formula & case & theory & remark & result \\
\hline
aqueous [C2H8AlO8]⁺ (SMILES O=C1[O][Al+:1](<-[OH2])(<-[OH2])(<-[OH2])(<-[OH2:2])[O]C1=O, between its mapped atoms) & before any attack & ωB97M-V/SMD//B3LYP-D4 & - & Wiberg bond order (WBO) of the aluminum–oxygen bond to the leaving group 0.36; IAO charge on the central Al atom 1.53 e; leaving-oxygen IAO charge -0.69 e; highest occupied orbital eigenvalue ε$_{H}$ -10.203 eV; E(LUMO) (may correspond to a diffuse state) 0.404 eV \\
the transition state in the aqueous cleavage of the Al-O bond of Al(OH)2(H2O)-OAl(OH)2(H2O) (a cluster model of Al2O3) by OH⁻ & 3 further explicit waters, etchant at 1 mol/L, hydrolysis; at this point: Al-O breaks & ωB97M-V/SMD//B3LYP-D4 & - & Wiberg bond order (WBO) of the aluminum–oxygen bond to the leaving group 0.13; IAO charge on the central Al atom 1.50 e; leaving-oxygen IAO charge -0.93 e \\
third intermediate in the aqueous cleavage of the Al-O bond of Al(OH)2(H2O)-OAl(OH)2(H2O) (a cluster model of Al2O3) by HO2⁻ (keeping its O-O bond) & 3 further explicit waters, etchant at 1 mol/L, a path on which the metal first binds the new group; at this point: with the bond whole and a new group other than water on the metal & ωB97M-V/SMD//B3LYP-D4 & - & Wiberg bond order (WBO) of the aluminum–oxygen bond to the leaving group 0.46; IAO charge on the central Al atom 1.53 e; leaving-oxygen IAO charge -0.93 e \\
first transition state of Al-O bond breaking in the wet etching of Al$_{2}$O$_{3}$ by aqueous HF$_{2}$⁻ (cluster model Al(OH)F(H$_{2}$O)-OAl(OH)$_{2}$(H$_{2}$O)) & 3 further explicit waters, etchant at 1 mol/L, a path on which the metal first binds the new group; at this point: Al-F forms and H transfer & ωB97M-V/SMD//B3LYP-D4 & - & Wiberg bond order (WBO) of the aluminum–oxygen bond to the leaving group 0.41; IAO charge on the central Al atom 1.50 e; leaving-oxygen IAO charge -0.90 e; Al-F Wiberg bond order (forming bond) 0.12 \\
third transition state in the aqueous cleavage of the Al-O bond of [Al(OH)3-OSi(OH)3]⁻ (a cluster model of a silicate of Al) by HF with H3O⁺ & 3 further explicit waters, etchant at 1 mol/L, its parts already together, a path on which the metal first binds the new group; at this point: Al-O breaks & ωB97M-V/SMD//B3LYP-D4 & - & Wiberg bond order (WBO) of the aluminum–oxygen bond to the leaving group 0.16; IAO charge on the central Al atom 1.56 e; leaving-oxygen IAO charge -0.87 e \\
aqueous [Al(H2O)5-OH2]³⁺ & before any attack on the bond shown by the dash & ωB97M-V/SMD//B3LYP-D4 & continuum solvation is poor at so high a charge & Wiberg bond order (WBO) of the aluminum–oxygen bond to the leaving group 0.38; IAO charge on the central Al atom 1.60 e; leaving-oxygen IAO charge -0.69 e; highest occupied orbital eigenvalue ε$_{H}$ -13.377 eV; E(LUMO) (may correspond to a diffuse state) 0.155 eV \\
second transition state in the aqueous cleavage of the Al-O bond of Al(OH)2(H2O)-OSi(OH)3 (a cluster model of a silicate of Al) by acetic acid & 3 further explicit waters, etchant at 1 mol/L, a path on which the metal first binds the new group; at this point: H transfer & ωB97M-V/SMD//B3LYP-D4 & - & Wiberg bond order (WBO) of the aluminum–oxygen bond to the leaving group 0.40; IAO charge on the central Al atom 1.49 e; leaving-oxygen IAO charge -0.97 e \\
second transition state in the aqueous cleavage of the Al-O bond of [Al(OH)3-OSi(OH)3]⁻ (a cluster model of a silicate of Al) by H3PO4 & 3 further explicit waters, etchant at 1 mol/L, a path on which the metal first binds the new group; at this point: 2 H transfers & ωB97M-V/SMD//B3LYP-D4 & - & Wiberg bond order (WBO) of the aluminum–oxygen bond to the leaving group 0.40; IAO charge on the central Al atom 1.46 e; leaving-oxygen IAO charge -0.99 e \\